DFT results

formula & symmetry & system & theory & result \\
\hline
ordered Hg0.8Zn0.2Se & R3m & (0001)-plane biaxial strain: -1% & DFT-PBEsol & lattice constant a 4.226 Å; lattice constant c 53.01 Å; crystal density 7.671 g/cm^3; mean NN distance 2.584 Å; d_min(Zn–first shell) 2.439 Å; longest Zn bond length in the first coordination shell 2.532 Å \\
CdHfAs2O8 & I-4m2 & (001)-plane biaxial strain: -0.8% & DFT-PBEsol & lattice constant a 6.826 Å; lattice constant c 6.198 Å; crystal density 6.541 g/cm^3; mean NN distance 1.787 Å; d_min(O–first shell) 1.707 Å; longest O bond length in the first coordination shell 1.712 Å \\
Sr2AlBiO6 & Fm-3m & - & DFT-PBEsol & lattice constant a 7.947 Å; crystal density 6.711 g/cm^3; mean NN distance 2.101 Å \\
MnWCoNi & Fmmm & - & DFT (LDA) & lattice constant a 4.941 Å; b 7.338 Å; lattice constant c 9.895 Å; crystal density 13.20 g/cm^3; mean NN distance 2.412 Å; d_min(W–first shell) 2.439 Å \\